## PdPtSi2 (010) surface in Pmn21, 16.7 Å thick film
DFT-PBE results
density of states within about 0.2 eV of the Fermi level: 0.383 states/eV per atom

## LaCo2Ge in R-3m
DFT (LDA) results
remark: doubtful
density of states within about 0.2 eV of the Fermi level: 0.743 states/eV per atom